First-principles data

We ran PBEsol on Ga2AlN3 (space group P3m1) (+3% [0001] uniaxial strain) and found that its strain energy Es is 11.34 meV per atom and its σ (uniaxial, tension positive) is 11.03 GPa. We ran TPSS on YAl2 (space group P6/mmm) (-2% biaxial strain in the (0001) plane) (remark: doubtful) and found that its strain energy Es is 8.782 meV per atom. When Al2PSb (space group P3m1) (+3% equibiaxial strain in (0001), other strain components zero) is calculated with r²SCAN, the strain energy Es is 21.80 meV per atom and the ⟨σ∥⟩ (tension positive) is 4.413 GPa. We ran PET-OMat-S (machine-learned potential) on Hf2N2Se (space group P63/mmc) (+1.5% biaxial strain in the (0001) plane) and found that its strain energy Es is 7.427 meV per atom and its ⟨σ∥⟩ (tension positive) is 5.009 GPa.